DFT results

Compound & System & Functional & Remark & Result \\
\hline
H-passivated Si(001)-2×1 & reaction Ga(CH3)3(g) + H* → Ga(CH3)2* + CH4(g) (exchange with a surface group; the two bonds swap partners) at a surface Si atom, computational cell spanning 2.36 nm^2 & HSE06-D3(BJ)//r²SCAN+rVV10 with a ωB97M-V cluster correction & not checked against measurements & reactant adsorption energy (negative if bound) -0.49 eV; E_rxn (non-interacting reactants to non-interacting products) -0.92 eV; net energy change for adsorption plus surface reaction, starting from separated reactants and excluding product desorption -1.10 eV; energy cost of releasing the product molecule from the surface into the gas phase 0.18 eV \\
bare Ru(0001) surface & reaction SiCl4 → SiCl3* + Cl* (dissociative adsorption), 1.01 nm² simulation cell & r²SCAN+rVV10 & not checked against measurements & adsorption energy before reaction (negative if bound) -0.81 eV; energy of reaction from isolated reactants to product, at the best site identified -3.40 eV \\
clean Ge(001)-(2×1) & reaction SiH3CH3(g) → SiH2CH3* + H* (dissociative adsorption; SiH2CH3 goes to the Sn atom and H to the Ge atom) at neighbouring atoms of two dimers in one row (bare Ge and bare Sn), 2.56 nm² simulation cell & RPBE//r²SCAN+rVV10 & not checked against measurements & adsorption energy before reaction (negative if bound) 0.29 eV; E_rxn (product vs. separated reactants) -0.26 eV \\
pristine monoclinic HfO2(-111) & etch step NF3(g) → F (on 1 Hf) + NF2 (on 1 Hf) (NF3 breaking its N-F bond), in-plane supercell area: 1.31 nm2 & r²SCAN+rVV10 & not checked against measurements & adsorption energy before reaction (negative if bound) -0.50 eV; product energy with respect to the separated reactants -1.08 eV \\
Si0.5Ge0.5(100)-(2×1), with one F on each dimer atom & etch step (*Ge)(*GeF)(*Si)SiF + HF(g) → (*Ge)(*Si)SiF2 + *GeHF (HF breaking the Si-Ge dimer bond), at a site where one Si atom starts bonded to F at 1.59, Si at 2.36, Ge at 2.39, Ge at 2.47 Å, 1.22 nm² cell & ωB97M-V//r²SCAN+rVV10 & not checked against measurements; one random arrangement of the alloy & adsorption energy before reaction (negative if bound) -0.47 eV; product energy with respect to the separated reactants -1.86 eV \\
stepped Si(001)-2x1:H surface, SB steps, no rebonding at the edge & reaction Cl(g) + H* → HCl(g) (abstraction by a radical) at a surface Si atom at a step's edge, 4.73 nm² simulation cell & HSE06-D3(BJ)//r²SCAN+rVV10 with a ωB97M-V cluster correction & not checked against measurements; an electron probably moves on adsorption; other bonds change too; the surface has already gained unpaired spins & adsorption energy before reaction (negative if bound) -1.81 eV \\
α-cristobalite SiO2(101) with 4.9 single silanols per nm² & reaction O-Zr(NEtMe)3* + H2O → O-Zr(NEtMe)2(OH)* + HNEtMe (co-reactant's ligand exchange; following O-H* + Zr(NEtMe)4 → O-Zr(NEtMe)3* + HNEtMe; the grafted Zr is bonded to one O and one OH of the surface), 1.63 nm² cell & RPBE//r²SCAN+rVV10 & not checked against measurements & adsorption energy before reaction (negative if bound) -0.27 eV; reaction energy with both reactants and products at infinite separation -1.20 eV \\
Ga-adatom-stabilized clean GaN(0001)-(2×2) surface & reaction HCl(g) → Cl* + H* (dissociative adsorption; Cl goes to the Ga adatom and H to the Ga rest atom) at an adatom and the nearest rest atom (bare Ga and bare Ga), 1.05 nm² simulation cell & RPBE//r²SCAN+rVV10 & not checked against measurements & adsorption energy before reaction (negative if bound) -0.02 eV; E_rxn (product vs. separated reactants) -1.62 eV \\
hydroxyl-terminated α-Al2O3(0001), 15.3 bridging OH per nm² & reaction O-AlEt2* + H2O → O-AlEt(OH)* + C2H6 (co-reactant's ligand exchange; following O-H* + AlEt3 → O-AlEt2* + C2H6; the grafted Al is bonded to one O and one OH of the surface), 1.37 nm² simulation cell & RPBE//r²SCAN+rVV10 & not checked against measurements & adsorption energy before reaction (negative if bound) -0.28 eV; reaction energy with both reactants and products at infinite separation -1.89 eV; E_rxn with the gaseous product still adsorbed, relative to the separated reactants -1.73 eV; E_des (product) -0.15 eV \\
otherwise H-terminated In0.25Ga0.75N(0001) & reaction NH3(g) + CH3* → NH2* + CH4(g) (exchange with a surface group; the molecule's H atom bonds to the surface group's C atom, and the rest of the molecule stays on the surface) at a surface Ga atom, 75% H coverage of the top-layer atoms, H bonded to a neighbouring Ga, lateral cell area 1.11 nm² & rev-vdW-DF2//r²SCAN+rVV10 & not checked against measurements; one random arrangement of the alloy & adsorption energy before reaction (negative if bound) -1.55 eV; reaction energy with both reactants and products at infinite separation -0.37 eV; E_rxn with the gaseous product still adsorbed, relative to the separated reactants -0.57 eV; E_des (product) 0.20 eV \\
(100) LiF & ligand transfer F* + Al(CH3)3 → CH3* + AlF(CH3)2, which hands CH3 to a top Li atom (originally bonded to 5 F), in-plane supercell area: 1.18 nm2 & RPBE//r²SCAN+rVV10 & not checked against measurements & adsorption energy before reaction (negative if bound) -0.18 eV \\
α-AlF3(01-12) at its fivefold site & ligand transfer F* + SnCl4 → Cl* + SnFCl3, which hands Cl to a top Al atom (originally bonded to 5 F), 1.92 nm² cell & ωB97M-V//r²SCAN+rVV10 & not checked against measurements & adsorption energy before reaction (negative if bound) -1.37 eV \\